First-principles data

| Compound | Symmetry | Case | Method | Remark | Result |
|---|---|---|---|---|---|
| the reaction Ru(cyclo[C(CH(CH3)2)CHCHC(CH2)CHCH])(chd)* → Ru(chd)* + cyclo[C(CH(CH3)2)CHCHC(CH2)CHCH]* on Ru(0001) | - | chd: 1,3-cyclohexadiene | harmonic transition-state theory on rev-vdW-DF2 | this method missed its lab check on barriers; an adsorbate's ring lies on the surface, and has nearly left its metal | lg(k_fwd/s⁻¹) at 200 °C 4.6; lg(k_fwd/s⁻¹) at 300 °C 6.0; lg(k_fwd/s⁻¹) at 400 °C 7.0 |
| a-Ga-Zn-O (cation ratio Ga:Zn = 1:5) | - | Zn atom (bonded to 4 O; 3.59 Å from the defect) at interstitial H (charge -1; as a hydroxyl; nearest metals Ga at 2.4 Å, Zn at 2.4 Å, Zn at 2.8 Å, Zn at 3.0 Å and Zn at 3.1 Å) | r2SCAN meta-GGA | not checked against measurements; a learned potential made the glass; metals trap two of the electrons, and in HSE06 such forms are almost never as stable as charge +1; includes a lasting rearrangement of the glass; without the cell's charged background, about 0.2 eV higher per unit of positive charge; with the core hole its sign may differ | initial-state chemical shift of the Zn 1s binding energy from its mean in the defect-free film -0.11 eV; initial-state Zn 1s core-level shift (CLS) from the same atom's binding energy in the pristine structure -0.03 eV |
| NiSi2 | - | open ledge with line direction [11-2] on the (111)-oriented surface, CaF2-type, unreconstructed vicinal (375), 9.5 Å wide terraces terminated by a complete Si-Ni-Si trilayer, monolayer-high step, lowest-energy edge (PBEsol, midpoint of the chemical potential range), 1 extra Si per period beyond the bulk and terrace composition, least coordinated atom Si (CN = 5), at the Si site with CN = 5 within 2.80 Å | DFT (PBEsol) | - | z − z_bulk (z along the outward normal of the vicinal surface) -0.24 angstrom; mean bond strain with respect to the bulk crystal -2.9 % |
| first transition state in the aqueous oxidation of the Si-Si bond of SiHF2-SiH3 (a cluster model of silicon) by H2SO5 | - | 3 further explicit waters, etchant at 1 mol/L, its parts already together, multistep oxidation; at this point: Si-O forms and H transfer | B3LYP-D4/C-PCM | - | length of the Si–Si bond to the leaving group 2.361 angstrom; imaginary frequency magnitude 303 cm⁻¹; interatomic distance r(Si-O) for the developing bond 1.961 angstrom; angle between the forming bond and the leaving-group bond 84 deg |
| HfS2 (P-3m1) with 5.56% of the S sites occupied by N (1.7×10²¹ cm⁻³) | - | bulk layered structure, periodically repeated neutral impurities, r2SCAN+rVV10 lattice of the pure host, spin-orbit coupling not included | r2SCAN on r2SCAN+rVV10 geometries | not checked against measurements | ΔE_V on doping (host-core aligned) -0.032 eV; valence-band-edge spectral weight after doping 93 %; projection of the VBM state onto N 0.5 %; conduction-band shift ΔE_c relative to the undoped crystal, aligned at the host cores 0.233 eV; spectral weight retained by the conduction band edge 85 %; N character at the bottom of the conduction band 0.8 % |
| H2 on δ-Ni2Si(100) in the b < a < c setting, Ni-terminated, precovered with PF3 (2.9 nm⁻²) | - | cell cross-section 1.05 nm^2 | r2SCAN+rVV10//rev-vdW-DF2 | the same calculation in rev-vdW-DF2 missed its lab check on clean surfaces | adsorbate binding energy (negative = attractive) -0.78 eV; weakening of adsorption relative to the clean surface (positive if weaker) -0.05 eV |
| a free-standing (0001) film of 6 cation layers cut from wurtzite (P63mc) ZnO | - | 2×2 cell, with 3 × (OH⁻ added on the positive face and H⁺ added on the negative face) per 36 Å² cell | LDA on r2SCAN+rVV10 geometries | not checked against measurements; unsure, as the film's gap is nearly or fully closed in r2SCAN+rVV10; sensitive to the arrangement of H | vacuum level on the side the polarization points toward minus that on the opposite side 1.91 eV |
| amorphous ZrO2 on amorphous Al2O3 | - | O atom (bonded to 3 Zr at 2.00 to 2.10 Å; 2.5 Å from the defect's centre; 1.5 Å into the amorphous ZrO2 from the interface) at an O vacancy (charge 0; 1.9 Å into the amorphous ZrO2 from the interface) in a stack | PBEsol ΔSCF on HSE06 geometries | atoms' shifts narrowly missed their lab check; one small model of the interface | O 1s BE shift (reference: mean peak position inside the amorphous ZrO2, defect absent) 0.23 eV; oxygen 1s chemical shift excluding final-state screening, referred to the average photoemission line inside the amorphous ZrO2 film without the defect 0.08 eV; O 1s CLS, screening part (ref. mean line inside defect-free a-ZrO2) 0.15 eV |
| clean hexagonal La2O3(0001) | - | F atom (bonded to 3 La of the surface) of reacted HF (split into F (on La) and H (on O)), adsorbate coverage of 0.83 per nm² | r2SCAN ΔSCF on r2SCAN+rVV10 geometries | not checked against measurements; other products may be lower | initial-state term of ΔE_B(F 1s) relative to F attached to H in HF gas -2.48 eV |
| WN | Pm-3m, cubic | yttrium impurity atoms dissolved, chemical-potential range limited by precipitation of the pure elements or by vacancies forming spontaneously, without other compounds as competing phases | r2SCAN meta-GGA | not checked against measurements | equilibrium activation energy for diffusion by the interstitial mechanism, relative to its most stable site (W-rich limit) 6.38 eV; equilibrium activation energy for diffusion by the interstitial mechanism, relative to its most stable site (N-rich limit) 6.94 eV |
| pristine monoclinic ZrO2(-111) | - | etch step *ZrF + HF(g) → *ZrF-F + H (on 1 O), where F is shared with Zr (HF splitting its H-F bond; once the site has reacted with 1 HF), 1.33 nm^2 surface supercell | rev-vdW-DF2//r2SCAN+rVV10 | not checked against measurements | energy of adsorption before the reaction step (negative if bound) -1.08 eV; energy of the product relative to the separated reactants -1.28 eV |
| substoichiometric polar Pca2_1 ZrO2 with uncompensated oxygen vacancies occupying 3.12% of the O sublattice | - | (001) film at +2% biaxial strain (Zr32O62 cell), homogeneous reversal with exchange of polar and spacer layer roles | r2SCAN meta-GGA | not checked against measurements; an electronic state is unsure | energy of the polarization-reversed state with respect to the starting state, for a fixed dopant arrangement 17.5 meV per formula unit; switched charge density along c divided by two (P_s) 44.1 μC cm⁻² |
| H-covered AlN(000-1) surface | - | reaction CH3(g) + H* → CH4(g) (abstraction by a radical) at a surface N atom, one top atom in four left bare, the rest capped with H, 1.00 nm² cell | r2SCAN+rVV10 | - | saddle-point distance R(C···H) of the bond formed in the reaction 1.31 angstrom; saddle-point distance R(N···H) of the bond broken in the reaction 1.29 angstrom; lower limit of the transition-state imaginary vibrational frequency 1446 cm⁻¹ |
| amorphous HfO2 film on amorphous SiO2 | - | O atom (bonded to 3 Hf at 2.05 to 2.37 Å; 5.3 Å from the defect's centre; 2.5 Å into the amorphous HfO2 from the interface) at interstitial H (charge -1; 1.8 Å into the amorphous SiO2 from the interface) in a stack | PBEsol ΔSCF on HSE06 geometries | atoms' shifts narrowly missed their lab check; one small model of the interface | O 1s BE shift (reference: mean peak position inside the amorphous HfO2, defect absent) -0.02 eV; oxygen 1s chemical shift excluding final-state screening, referred to the average photoemission line inside the amorphous HfO2 film without the defect 0.01 eV; O 1s CLS, screening part (ref. mean line inside defect-free a-HfO2) -0.03 eV |
| a Si vacancy near the interface of Si2N2O on Si(001) | - | 0.9 Å into the Si from interface 1, at a site bonded to 2 N + 2 Si | TASK | one site in one model; a nearby site is lower; a lower state of another sort isn't counted; includes a wider rearrangement of the stack; the carrier is trapped on other atoms nearby; its rebonding leaves an atom further out short of a bond; the same calculation in HSE06 missed its lab check | ε(+1/0) − E_VBM, Si 0.24 eV; ε(0/-1) − E_VBM, Si 0.78 eV |
| a-In-Ga-O (cation ratio In:Ga = 1:1) | - | O atom (bonded to 2 In and 1 Ga at 1.81 to 2.17 Å), quenched sample no. 5, free of defects | r2SCAN meta-GGA | such values missed their lab check; a learned potential made the glass | ¹⁷O quadrupole coupling C_Q (eQV_zz/h) 5.03 MHz; asymmetry parameter of the nuclear quadrupole interaction 0.83 |